First-principles data

| formula | system | functional | remark | shortest bond length Ta-N [Å] | longest bond length Ta-N [Å] | bond length Ta-N (to the adsorbate) [Å] |
|---|---|---|---|---|---|---|
| clean, distorted cubic TaN(100) surface | surface Ta atom (bonded to 5 N, and to N of the adsorbate; 0.5 Å below the adsorbate-free surface's top heavy atom; one of 3 alike) beside intact adsorbed ZrCp(NMe2)3, coverage 0.65 per nm² | r²SCAN+rVV10 | the thin slab distorts; the surface is metastable, as it has a lower form | 2.20 | 2.32 | 2.31 |